{"compound": "tetragonal CoCuNi (110) surface", "space_group": "P4mm", "system": "slab thickness = 6.9 Å", "method": "r2SCAN", "γ_surf [J m-2]": 2.20}